Relaxed structures from a DFT study of W on Ni's site at the 1/2⟨110⟩ edge dislocation in Ni (Fm-3m)

They can include metastable forms and reference structures, such as a clean host or a free molecule. Learned potentials proposed many of the starting structures, and made any amorphous part.

The defect in the dipole's cell (Ni743W, net moment 473.9 μB), relaxed in RPBE with the first 504 atoms held:
744
Lattice="39.1815 0 0 0.065 24.6281 2.177 0 0 8.7077" pbc="T T T"
Ni 5.108 1.244 0.644
Ni 7.734 1.296 0.631
Ni 10.379 1.299 0.629
Ni 13.014 1.258 0.639
Ni 28.683 6.847 0.636
Ni 23.668 6.92 0.636
Ni 26.174 6.865 0.636
Ni 31.193 6.863 0.636
Ni 33.701 6.915 0.635
Ni 21.172 7.009 0.636
Ni 36.202 7.001 0.634
Ni 18.698 7.128 0.649
Ni 38.684 7.111 0.64
Ni 31.269 0.728 0.726
Ni 33.866 0.796 0.716
Ni 36.464 0.9 0.699
Ni 18.248 1.038 0.679
Ni 39.068 1.021 0.682
Ni 2.495 1.144 0.663
Ni 15.633 1.165 0.658
Ni 1.95 7.242 0.672
Ni 16.267 7.271 0.694
Ni 4.35 7.377 0.751
Ni 13.881 7.39 0.792
Ni 6.726 7.414 0.866
Ni 9.112 7.386 0.933
Ni 11.504 7.396 0.901
Ni 17.029 3.124 1.344
Ni 3.725 3.226 1.322
Ni 14.4 3.247 1.309
Ni 6.372 3.305 1.284
Ni 9.052 3.316 1.261
Ni 11.738 3.307 1.273
Ni 24.807 2.797 1.403
Ni 27.382 2.752 1.409
Ni 29.956 2.751 1.409
Ni 32.53 2.794 1.404
Ni 22.227 2.881 1.39
Ni 35.106 2.874 1.392
Ni 19.637 2.994 1.37
Ni 37.691 2.981 1.375
Ni 1.107 3.103 1.352
Ni 29.931 8.911 1.356
Ni 32.411 8.943 1.363
Ni 34.887 9.013 1.372
Ni 37.35 9.117 1.386
Ni 0.614 9.246 1.412
Ni 17.6 9.268 1.424
Ni 34.765 15.207 1.408
Ni 3.046 9.382 1.454
Ni 15.171 9.404 1.471
Ni 5.475 9.473 1.51
Ni 12.743 9.474 1.529
Ni 37.196 15.342 1.452
Ni 0.458 15.472 1.48
Ni 2.919 15.581 1.495
Ni 5.393 15.655 1.505
Ni 7.874 15.692 1.512
Ni 10.355 15.694 1.513
Ni 12.835 15.663 1.506
Ni 7.901 9.487 1.557
Ni 10.321 9.48 1.565
Ni 7.706 5.32 1.839
Ni 10.4 5.315 1.826
Ni 4.979 5.29 1.928
Ni 13.115 5.297 1.888
Ni 18.449 5.08 2.047
Ni 2.304 5.186 2.016
Ni 15.824 5.208 1.991
Ni 26.131 4.813 2.101
Ni 28.675 4.793 2.104
Ni 31.219 4.811 2.102
Ni 23.583 4.872 2.093
Ni 33.765 4.868 2.095
Ni 21.026 4.964 2.076
Ni 36.318 4.956 2.081
Ni 38.884 5.065 2.058
Ni 33.618 11.035 2.101
Ni 36.073 11.129 2.122
Ni 38.519 11.255 2.146
Ni 6.521 23.87 2.143
Ni 9.123 23.899 2.14
Ni 11.729 23.88 2.143
Ni 1.777 11.389 2.175
Ni 4.22 11.498 2.208
Ni 13.998 11.509 2.219
Ni 6.668 11.551 2.242
Ni 35.863 17.345 2.189
Ni 38.304 17.478 2.225
Ni 1.602 17.592 2.234
Ni 4.101 17.68 2.233
Ni 6.608 17.737 2.232
Ni 11.627 17.743 2.233
Ni 9.118 17.758 2.233
Ni 32.679 23.351 2.227
Ni 35.293 23.446 2.207
Ni 37.903 23.568 2.189
Ni 1.325 23.69 2.171
Ni 3.924 23.797 2.155
Ni 14.329 23.814 2.152
Ni 9.111 11.559 2.261
Ni 11.552 11.55 2.251
Ni 1.19 1.083 2.85
Ni 16.941 1.103 2.846
Ni 3.801 1.199 2.83
Ni 14.324 1.217 2.825
Ni 6.419 1.277 2.813
Ni 9.055 1.302 2.806
Ni 11.7 1.285 2.81
Ni 29.938 6.85 2.813
Ni 24.92 6.888 2.813
Ni 27.428 6.852 2.813
Ni 32.447 6.885 2.813
Ni 22.418 6.961 2.812
Ni 34.953 6.954 2.812
Ni 19.931 7.065 2.817
Ni 37.446 7.053 2.812
Ni 0.732 7.174 2.829
Ni 17.476 7.196 2.843
Ni 34.812 13.142 2.85
Ni 29.968 0.711 2.905
Ni 32.568 0.757 2.899
Ni 35.164 0.845 2.885
Ni 37.765 0.959 2.868
Ni 3.156 7.313 2.882
Ni 15.07 7.342 2.914
Ni 37.253 13.266 2.881
Ni 0.512 13.399 2.909
Ni 2.961 13.516 2.931
Ni 5.305 19.762 2.947
Ni 7.85 19.805 2.942
Ni 10.393 19.809 2.942
Ni 12.938 19.773 2.947
Ni 5.539 7.412 2.986
Ni 12.693 7.405 3.028
Ni 5.42 13.593 2.951
Ni 7.882 13.627 2.967
Ni 10.342 13.628 2.97
Ni 12.802 13.6 2.956
Ni 36.792 19.465 3.01
Ni 0.195 19.583 2.977
Ni 2.755 19.685 2.958
Ni 7.917 7.398 3.088
Ni 10.31 7.385 3.107
Ni 34.149 19.347 3.078
Ni 7.709 3.316 3.446
Ni 10.396 3.313 3.439
Ni 38.988 3.041 3.541
Ni 18.335 3.058 3.535
Ni 2.413 3.166 3.515
Ni 15.718 3.189 3.505
Ni 5.044 3.275 3.48
Ni 13.074 3.287 3.467
Ni 31.171 8.923 3.536
Ni 33.65 8.973 3.544
Ni 28.669 2.746 3.586
Ni 23.518 2.835 3.574
Ni 26.095 2.769 3.584
Ni 31.243 2.767 3.585
Ni 33.817 2.83 3.576
Ni 20.934 2.935 3.558
Ni 36.397 2.925 3.561
Ni 36.121 9.061 3.555
Ni 38.576 9.179 3.574
Ni 1.832 9.315 3.608
Ni 16.385 9.34 3.623
Ni 35.98 15.273 3.609
Ni 38.416 15.409 3.645
Ni 3.975 21.765 3.647
Ni 6.55 21.832 3.638
Ni 11.697 21.841 3.638
Ni 14.274 21.78 3.647
Ni 9.123 21.859 3.636
Ni 4.26 9.437 3.658
Ni 13.957 9.45 3.677
Ni 6.689 9.487 3.714
Ni 9.111 9.482 3.743
Ni 11.531 9.481 3.729
Ni 1.686 15.53 3.666
Ni 4.155 15.623 3.677
Ni 6.633 15.678 3.686
Ni 9.115 15.697 3.69
Ni 11.595 15.683 3.687
Ni 35.373 21.423 3.711
Ni 37.983 21.548 3.684
Ni 1.394 21.666 3.663
Ni 9.055 5.318 4.001
Ni 11.751 5.312 4.023
Ni 6.346 5.315 4.052
Ni 14.48 5.262 4.12
Ni 19.742 5.019 4.241
Ni 37.598 5.008 4.248
Ni 0.997 5.125 4.218
Ni 17.145 5.144 4.201
Ni 3.63 5.245 4.156
Ni 24.858 4.838 4.275
Ni 27.404 4.798 4.28
Ni 29.947 4.797 4.28
Ni 32.491 4.835 4.277
Ni 22.306 4.915 4.263
Ni 35.04 4.909 4.266
Ni 32.387 11.005 4.269
Ni 34.847 11.077 4.288
Ni 37.297 11.19 4.31
Ni 0.557 11.322 4.337
Ni 34.66 17.274 4.329
Ni 2.625 23.747 4.339
Ni 5.222 23.839 4.325
Ni 15.63 23.765 4.337
Ni 7.821 23.89 4.318
Ni 10.426 23.895 4.318
Ni 13.029 23.852 4.323
Ni 2.998 11.449 4.368
Ni 5.444 11.532 4.402
Ni 12.774 11.536 4.413
Ni 15.22 11.467 4.377
Ni 7.89 11.559 4.431
Ni 10.331 11.557 4.436
Ni 37.078 17.414 4.389
Ni 0.359 17.538 4.409
Ni 2.849 17.64 4.411
Ni 5.354 17.713 4.409
Ni 12.881 17.723 4.41
Ni 7.863 17.752 4.409
Ni 10.373 17.755 4.41
Ni 33.986 23.393 4.394
Ni 36.598 23.506 4.375
Ni 39.206 23.63 4.357
Ni 18.248 1.038 5.032
Ni 39.068 1.021 5.036
Ni 2.495 1.144 5.017
Ni 5.109 1.244 4.998
Ni 15.633 1.165 5.012
Ni 7.734 1.296 4.985
Ni 10.379 1.299 4.983
Ni 13.014 1.258 4.993
Ni 28.683 6.847 4.99
Ni 23.668 6.92 4.989
Ni 26.174 6.865 4.99
Ni 31.193 6.863 4.99
Ni 33.701 6.915 4.989
Ni 21.172 7.009 4.99
Ni 36.202 7.001 4.988
Ni 18.698 7.128 5.003
Ni 38.684 7.111 4.994
Ni 1.95 7.242 5.026
Ni 16.267 7.271 5.048
Ni 33.589 13.097 5.01
Ni 36.033 13.2 5.043
Ni 31.269 0.728 5.08
Ni 33.866 0.796 5.069
Ni 36.464 0.9 5.053
Ni 4.35 7.376 5.105
Ni 13.881 7.39 5.146
Ni 38.473 13.333 5.073
Ni 1.735 13.461 5.097
Ni 4.189 13.56 5.118
Ni 6.651 13.615 5.137
Ni 9.112 13.63 5.148
Ni 11.572 13.618 5.142
Ni 14.032 13.571 5.123
Ni 1.477 19.636 5.143
Ni 4.031 19.727 5.128
Ni 6.578 19.788 5.12
Ni 9.122 19.812 5.119
Ni 11.665 19.796 5.121
Ni 6.726 7.414 5.22
Ni 35.48 19.403 5.214
Ni 38.089 19.525 5.168
Ni 9.112 7.386 5.287
Ni 11.504 7.395 5.255
Ni 6.372 3.305 5.638
Ni 9.051 3.316 5.615
Ni 11.738 3.307 5.626
Ni 22.227 2.881 5.744
Ni 35.106 2.874 5.746
Ni 19.637 2.994 5.724
Ni 37.691 2.981 5.728
Ni 1.107 3.103 5.706
Ni 17.029 3.124 5.698
Ni 3.725 3.226 5.675
Ni 14.4 3.247 5.663
Ni 29.931 8.911 5.71
Ni 32.411 8.943 5.716
Ni 34.887 9.013 5.726
Ni 37.35 9.117 5.739
Ni 24.807 2.797 5.757
Ni 27.382 2.752 5.762
Ni 29.956 2.751 5.763
Ni 32.53 2.794 5.758
Ni 0.614 9.246 5.765
Ni 17.6 9.268 5.778
Ni 3.046 9.382 5.808
Ni 15.171 9.404 5.825
Ni 34.765 15.207 5.761
Ni 37.196 15.342 5.806
Ni 0.458 15.472 5.834
Ni 2.919 15.581 5.849
Ni 0.1 21.609 5.85
Ni 2.686 21.719 5.832
Ni 5.263 21.803 5.819
Ni 12.985 21.815 5.818
Ni 7.837 21.851 5.813
Ni 10.41 21.855 5.814
Ni 5.475 9.473 5.864
Ni 7.901 9.487 5.911
Ni 10.321 9.48 5.919
Ni 12.743 9.474 5.883
Ni 5.393 15.655 5.858
Ni 7.874 15.692 5.866
Ni 10.355 15.694 5.867
Ni 12.835 15.663 5.86
Ni 34.06 21.365 5.905
Ni 36.681 21.485 5.874
Ni 7.706 5.32 6.193
Ni 10.4 5.315 6.18
Ni 13.115 5.297 6.241
Ni 15.824 5.208 6.345
Ni 4.98 5.29 6.282
Ni 23.583 4.872 6.447
Ni 33.765 4.868 6.449
Ni 21.026 4.964 6.43
Ni 36.318 4.956 6.435
Ni 18.449 5.08 6.401
Ni 38.884 5.065 6.412
Ni 2.304 5.186 6.37
Ni 26.131 4.813 6.455
Ni 28.675 4.793 6.458
Ni 31.219 4.811 6.456
Ni 33.618 11.035 6.455
Ni 36.073 11.129 6.476
Ni 38.519 11.255 6.5
Ni 1.777 11.389 6.529
Ni 35.863 17.345 6.543
Ni 37.903 23.568 6.542
Ni 1.325 23.69 6.525
Ni 3.924 23.797 6.508
Ni 14.329 23.814 6.506
Ni 6.521 23.87 6.497
Ni 9.123 23.899 6.494
Ni 11.729 23.88 6.496
Ni 4.22 11.498 6.562
Ni 13.998 11.509 6.572
Ni 6.668 11.551 6.596
Ni 9.111 11.559 6.614
Ni 11.552 11.55 6.605
Ni 38.304 17.478 6.579
Ni 1.602 17.592 6.588
Ni 4.101 17.68 6.587
Ni 6.608 17.737 6.586
Ni 11.627 17.743 6.587
Ni 9.118 17.758 6.587
Ni 32.679 23.351 6.581
Ni 35.293 23.446 6.561
Ni 35.164 0.845 7.239
Ni 37.765 0.959 7.222
Ni 1.19 1.083 7.204
Ni 16.941 1.103 7.2
Ni 3.801 1.199 7.184
Ni 14.324 1.217 7.179
Ni 6.419 1.277 7.167
Ni 9.056 1.302 7.16
Ni 11.699 1.285 7.164
Ni 29.938 6.85 7.167
Ni 24.92 6.888 7.167
Ni 27.428 6.852 7.167
Ni 32.447 6.885 7.167
Ni 22.418 6.961 7.166
Ni 34.953 6.954 7.166
Ni 19.931 7.065 7.171
Ni 37.446 7.053 7.167
Ni 0.732 7.174 7.183
Ni 17.476 7.196 7.197
Ni 3.156 7.313 7.236
Ni 34.812 13.142 7.204
Ni 37.253 13.266 7.235
Ni 29.968 0.711 7.259
Ni 32.568 0.757 7.253
Ni 15.07 7.342 7.268
Ni 5.539 7.412 7.34
Ni 0.512 13.399 7.263
Ni 2.961 13.516 7.285
Ni 5.42 13.593 7.305
Ni 7.882 13.627 7.321
Ni 10.342 13.628 7.324
Ni 12.802 13.6 7.31
Ni 0.195 19.583 7.331
Ni 2.755 19.685 7.312
Ni 5.305 19.762 7.3
Ni 7.85 19.805 7.296
Ni 10.393 19.809 7.296
Ni 12.938 19.773 7.301
Ni 7.917 7.398 7.442
Ni 12.694 7.405 7.382
Ni 34.149 19.347 7.432
Ni 36.792 19.465 7.364
Ni 10.31 7.385 7.461
Ni 5.044 3.275 7.834
Ni 7.709 3.316 7.8
Ni 10.396 3.314 7.793
Ni 13.074 3.287 7.821
Ni 28.669 2.746 7.94
Ni 23.518 2.835 7.928
Ni 26.095 2.769 7.938
Ni 31.243 2.767 7.939
Ni 33.817 2.83 7.93
Ni 20.934 2.935 7.912
Ni 36.397 2.925 7.915
Ni 38.988 3.041 7.895
Ni 18.335 3.058 7.889
Ni 2.413 3.167 7.869
Ni 15.718 3.19 7.859
Ni 31.171 8.923 7.89
Ni 33.65 8.973 7.898
Ni 36.121 9.061 7.909
Ni 38.576 9.179 7.928
Ni 1.832 9.315 7.962
Ni 16.385 9.34 7.977
Ni 4.26 9.437 8.012
Ni 13.957 9.45 8.031
Ni 35.98 15.273 7.963
Ni 38.416 15.409 7.999
Ni 1.686 15.53 8.02
Ni 4.155 15.623 8.031
Ni 6.633 15.678 8.04
Ni 9.115 15.697 8.045
Ni 11.595 15.683 8.042
Ni 37.984 21.548 8.038
Ni 1.394 21.666 8.017
Ni 3.975 21.765 8.001
Ni 6.55 21.832 7.992
Ni 11.697 21.841 7.992
Ni 14.274 21.78 8.001
Ni 9.123 21.859 7.99
Ni 6.689 9.487 8.068
Ni 9.111 9.482 8.098
Ni 11.531 9.481 8.083
Ni 35.373 21.423 8.065
Ni 6.346 5.315 8.406
Ni 9.054 5.318 8.355
Ni 11.751 5.312 8.377
Ni 3.63 5.245 8.51
Ni 14.48 5.262 8.474
Ni 24.858 4.838 8.629
Ni 27.404 4.798 8.634
Ni 29.947 4.797 8.635
Ni 32.491 4.835 8.631
Ni 22.306 4.915 8.617
Ni 35.04 4.909 8.62
Ni 19.742 5.019 8.595
Ni 37.598 5.008 8.602
Ni 0.997 5.125 8.572
Ni 17.145 5.144 8.556
Ni 32.387 11.005 8.623
Ni 34.847 11.077 8.642
Ni 37.297 11.19 8.664
Ni 0.557 11.322 8.691
Ni 2.998 11.449 8.722
Ni 15.22 11.467 8.731
Ni 34.66 17.274 8.683
Ni 37.078 17.414 8.743
Ni 33.986 23.393 8.749
Ni 36.598 23.506 8.729
Ni 39.206 23.63 8.711
Ni 2.625 23.747 8.694
Ni 5.222 23.839 8.679
Ni 15.63 23.765 8.691
Ni 7.821 23.89 8.672
Ni 10.426 23.895 8.672
Ni 13.029 23.852 8.677
Ni 5.444 11.532 8.757
Ni 12.774 11.536 8.767
Ni 7.89 11.559 8.785
Ni 10.331 11.557 8.79
Ni 0.359 17.538 8.763
Ni 2.85 17.64 8.765
Ni 5.354 17.713 8.763
Ni 12.881 17.723 8.764
Ni 7.863 17.752 8.763
Ni 10.373 17.755 8.764
Ni 33.589 13.097 9.364
Ni 36.033 13.2 9.397
Ni 38.473 13.333 9.427
Ni 1.735 13.461 9.452
Ni 4.189 13.56 9.472
Ni 6.651 13.615 9.491
Ni 9.112 13.63 9.502
Ni 11.572 13.618 9.496
Ni 14.032 13.571 9.477
Ni 38.089 19.525 9.522
Ni 1.477 19.636 9.497
Ni 4.031 19.727 9.482
Ni 6.578 19.788 9.475
Ni 9.121 19.812 9.473
Ni 11.665 19.796 9.475
Ni 35.48 19.403 9.569
Ni 36.681 21.485 10.228
Ni 0.1 21.609 10.204
Ni 2.686 21.719 10.186
Ni 5.263 21.803 10.173
Ni 12.985 21.815 10.173
Ni 7.837 21.851 10.168
Ni 10.41 21.855 10.168
Ni 34.06 21.365 10.259
Ni 26.062 0.735 0.725
Ni 28.667 0.708 0.728
Ni 23.459 0.805 0.714
Ni 20.855 0.913 0.698
Ni 25.074 15.13 1.347
Ni 32.339 15.125 1.35
Ni 24.97 8.946 1.365
Ni 27.45 8.911 1.357
Ni 22.498 9.019 1.376
Ni 20.04 9.128 1.394
Ni 22.629 15.212 1.402
Ni 20.198 15.341 1.447
Ni 17.76 15.485 1.477
Ni 15.304 15.593 1.494
Ni 28.737 17.219 1.935
Ni 26.351 17.194 1.978
Ni 31.108 17.194 1.987
Ni 23.775 11.04 2.105
Ni 26.235 10.987 2.085
Ni 28.695 10.973 2.075
Ni 31.156 10.986 2.083
Ni 21.322 11.136 2.127
Ni 33.472 17.215 2.102
W 23.931 17.276 2.093
Ni 18.879 11.271 2.152
Ni 16.441 11.409 2.183
Ni 21.501 17.343 2.186
Ni 19.071 17.49 2.223
Ni 16.615 17.608 2.233
Ni 14.131 17.693 2.233
Ni 27.411 23.316 2.24
Ni 30.053 23.308 2.239
Ni 24.775 23.365 2.228
Ni 22.151 23.462 2.208
Ni 19.539 23.582 2.188
Ni 16.93 23.709 2.169
Ni 27.479 13.046 2.788
Ni 29.92 13.044 2.788
Ni 25.034 13.069 2.817
Ni 32.365 13.066 2.815
Ni 27.364 0.715 2.905
Ni 24.76 0.764 2.897
Ni 22.159 0.855 2.884
Ni 19.552 0.975 2.866
Ni 22.588 13.148 2.852
Ni 20.149 13.276 2.882
Ni 17.708 13.416 2.91
Ni 15.259 13.53 2.934
Ni 20.631 19.482 3.023
Ni 18.046 19.601 2.984
Ni 15.486 19.703 2.96
Ni 23.305 19.405 3.132
Ni 26.007 19.297 3.181
Ni 28.719 19.288 3.221
Ni 31.426 19.288 3.183
Ni 26.209 8.925 3.537
Ni 28.69 8.908 3.532
Ni 23.733 8.978 3.547
Ni 26.287 15.118 3.503
Ni 28.705 15.122 3.477
Ni 31.125 15.117 3.501
Ni 21.267 9.07 3.56
Ni 18.818 9.197 3.583
Ni 23.854 15.162 3.561
Ni 33.552 15.156 3.557
Ni 21.419 15.278 3.611
Ni 18.987 15.423 3.641
Ni 16.537 15.546 3.664
Ni 14.071 15.634 3.678
Ni 32.739 21.32 3.747
Ni 22.042 21.46 3.72
Ni 19.448 21.565 3.688
Ni 16.855 21.684 3.665
Ni 24.724 21.348 3.756
Ni 27.386 21.295 3.781
Ni 30.069 21.288 3.78
Ni 27.526 17.214 4.128
Ni 29.911 17.211 4.126
Ni 25.144 17.189 4.238
Ni 32.285 17.189 4.22
Ni 25.005 11.008 4.271
Ni 27.465 10.978 4.255
Ni 29.925 10.976 4.254
Ni 22.547 11.083 4.293
Ni 20.1 11.203 4.315
Ni 17.66 11.342 4.343
Ni 22.734 17.294 4.336
Ni 20.316 17.427 4.385
Ni 17.863 17.554 4.408
Ni 15.379 17.655 4.412
Ni 26.093 23.334 4.411
Ni 28.731 23.305 4.418
Ni 31.368 23.322 4.411
Ni 23.461 23.406 4.393
Ni 20.837 23.527 4.38
Ni 18.231 23.648 4.357
Ni 28.699 13.046 4.961
Ni 23.81 13.09 5.022
Ni 26.256 13.056 4.978
Ni 31.142 13.051 4.976
Ni 21.369 13.21 5.044
Ni 26.061 0.733 5.078
Ni 28.666 0.707 5.082
Ni 23.459 0.804 5.068
Ni 20.857 0.91 5.052
Ni 18.929 13.347 5.073
Ni 16.485 13.478 5.099
Ni 14.211 19.742 5.13
Ni 16.765 19.654 5.147
Ni 21.943 19.421 5.235
Ni 19.337 19.541 5.179
Ni 24.669 19.321 5.332
Ni 32.792 19.306 5.309
Ni 27.372 19.289 5.386
Ni 30.069 19.285 5.389
Ni 24.971 8.945 5.718
Ni 27.45 8.912 5.71
Ni 22.498 9.019 5.729
Ni 20.04 9.13 5.747
Ni 25.068 15.129 5.712
Ni 27.494 15.124 5.661
Ni 29.913 15.119 5.661
Ni 32.337 15.126 5.704
Ni 22.637 15.216 5.763
Ni 20.206 15.352 5.803
Ni 17.764 15.487 5.831
Ni 15.306 15.595 5.848
Ni 15.563 21.736 5.832
Ni 26.049 21.309 5.945
Ni 31.408 21.295 5.943
Ni 23.381 21.373 5.902
Ni 20.752 21.5 5.883
Ni 18.15 21.626 5.854
Ni 28.726 21.289 5.961
Ni 26.334 17.205 6.347
Ni 28.714 17.22 6.289
Ni 31.098 17.195 6.341
Ni 26.235 10.989 6.439
Ni 28.696 10.974 6.428
Ni 31.156 10.986 6.436
Ni 23.936 17.225 6.444
Ni 23.775 11.036 6.462
Ni 21.322 11.138 6.48
Ni 18.878 11.27 6.504
Ni 16.44 11.409 6.536
Ni 33.471 17.216 6.455
Ni 21.52 17.349 6.53
Ni 19.536 23.584 6.546
Ni 16.929 23.709 6.524
Ni 19.096 17.491 6.576
Ni 16.625 17.608 6.587
Ni 14.131 17.693 6.587
Ni 27.408 23.313 6.593
Ni 30.051 23.307 6.593
Ni 24.772 23.363 6.575
Ni 22.154 23.455 6.562
Ni 27.48 13.047 7.142
Ni 29.921 13.045 7.142
Ni 22.158 0.855 7.237
Ni 19.553 0.973 7.219
Ni 22.587 13.147 7.208
Ni 25.035 13.07 7.175
Ni 32.366 13.066 7.169
Ni 20.145 13.272 7.235
Ni 27.363 0.715 7.258
Ni 24.76 0.764 7.251
Ni 17.706 13.414 7.263
Ni 15.259 13.53 7.288
Ni 18.05 19.599 7.338
Ni 15.487 19.701 7.314
Ni 23.3 19.359 7.443
Ni 20.645 19.474 7.382
Ni 26.029 19.305 7.538
Ni 31.426 19.288 7.536
Ni 28.723 19.288 7.574
Ni 28.706 15.122 7.832
Ni 26.209 8.923 7.89
Ni 28.69 8.907 7.886
Ni 23.733 8.977 7.901
Ni 21.267 9.069 7.913
Ni 18.817 9.196 7.937
Ni 26.286 15.122 7.855
Ni 31.125 15.116 7.855
Ni 23.854 15.16 7.906
Ni 33.552 15.156 7.91
Ni 21.415 15.268 7.957
Ni 18.983 15.419 7.995
Ni 16.535 15.544 8.017
Ni 14.07 15.633 8.031
Ni 19.452 21.561 8.043
Ni 16.856 21.683 8.019
Ni 24.707 21.349 8.088
Ni 27.385 21.298 8.136
Ni 30.07 21.289 8.133
Ni 32.739 21.32 8.101
Ni 22.072 21.43 8.071
Ni 27.519 17.214 8.481
Ni 29.91 17.212 8.479
Ni 25.005 11.007 8.626
Ni 27.467 10.972 8.607
Ni 29.927 10.975 8.607
Ni 22.547 11.082 8.647
Ni 25.134 17.213 8.55
Ni 32.285 17.189 8.572
Ni 22.723 17.265 8.647
Ni 20.096 11.193 8.667
Ni 17.658 11.341 8.697
Ni 20.311 17.416 8.736
Ni 23.462 23.406 8.748
Ni 20.846 23.516 8.729
Ni 18.233 23.646 8.71
Ni 17.862 17.552 8.76
Ni 15.379 17.654 8.763
Ni 26.088 23.332 8.764
Ni 28.73 23.305 8.771
Ni 31.368 23.322 8.765
Ni 26.265 13.039 9.327
Ni 28.703 13.04 9.314
Ni 31.143 13.05 9.33
Ni 23.81 13.102 9.366
Ni 21.358 13.187 9.393
Ni 18.926 13.343 9.426
Ni 16.484 13.477 9.453
Ni 19.344 19.536 9.532
Ni 14.212 19.742 9.483
Ni 16.767 19.653 9.501
Ni 21.975 19.411 9.59
Ni 27.391 19.296 9.746
Ni 30.071 19.286 9.742
Ni 32.792 19.306 9.663
Ni 24.689 19.354 9.663
Ni 27.503 15.111 10.012
Ni 29.917 15.117 10.014
Ni 20.76 21.494 10.231
Ni 18.153 21.624 10.206
Ni 15.564 21.736 10.185
Ni 26.055 21.319 10.304
Ni 28.731 21.293 10.317
Ni 31.409 21.296 10.297
Ni 23.388 21.392 10.266
